DFT results

formula, space group, case, method, remark, result
ordered AlAs0.4Sb0.6, "R3m, no. 160", -, DFT (LDA), -, m_h* (harmonic average over directions) 0.212 mₑ
CaZnAs, C2/m, -, PBEsol+U, -, m_h* (harmonic average over directions) 0.685 mₑ
Ca2HgBr6, "C2/m, no. 12", -, rVV10, doubtful, m_h* (harmonic average over directions) 0.986 mₑ
Ca4Ag2BiSbS8, "C2/m, no. 12", -, DFT-r2SCAN, -, m_h* (harmonic average over directions) 0.584 mₑ
ordered Cd0.6Hg0.4Se0.2Te0.8, "R3m, no. 160", -, r2SCAN+D3(BJ)-ATM, doubtful: the gap is so narrow that the bands may be inverted, m_h* (harmonic average over directions) 0.074 mₑ
Fr3Cu3Sb2, "R-3m, no. 166", -, N12, -, m_h* (harmonic average over directions) 0.674 mₑ; G_Hill 5.97 GPa; Young's modulus (Voigt–Reuss–Hill average) 15.87 GPa; elastic stiffness c11 24.92 GPa; elastic stiffness c12 7.80 GPa; elastic stiffness c13 10.79 GPa
CuS2C2O6F6, "P-1, no. 2", -, HISS, doubtful, m_h* (harmonic average over directions) 2.618 mₑ
Cs2TeCl4Br2, I4/mmm, -, DFT (LDA), -, m_h* (harmonic average over directions) 1.720 mₑ
Mg2Cr2O7, C2/m, -, DFT-r2SCAN, doubtful, m_h* (harmonic average over directions) 4.481 mₑ
As2S2Se, "P21/c, no. 14", -, HSE06+D3, doubtful, m_h* (harmonic average over directions) 0.851 mₑ
Cd6SSe4Te, C2, -, DFT-PBEsol, -, m_h* (harmonic average over directions) 0.172 mₑ; G_Hill 15.42 GPa; Young's modulus (Voigt–Reuss–Hill average) 42.04 GPa; Poisson's ratio (Voigt–Reuss–Hill average) 0.363; longitudinal sound velocity v_l (polycrystalline) 3.581 km s⁻¹
Rb2LiRhBr6, "P-3m1, no. 164", -, r2SCAN+SOC, doubtful, m_h* (harmonic average over directions) 3.990 mₑ
LiSrBi, P4/nmm, -, DFT-r2SCAN, -, m_h* (harmonic average over directions) 0.212 mₑ
Cu2SnCl6, R-3, -, r2SCAN+D3(BJ), doubtful, m_h* (harmonic average over directions) 4.191 mₑ
ordered Sc0.5In0.25Al0.25N, "P4/mmm, no. 123", -, r2SCAN+D3(BJ)-ATM, -, m_h* (harmonic average over directions) 0.342 mₑ
BiSbSeTe2, "R-3m, no. 166", "two-dimensional structure, 3 layers", MS0, -, m_h* (harmonic average over directions) 0.578 mₑ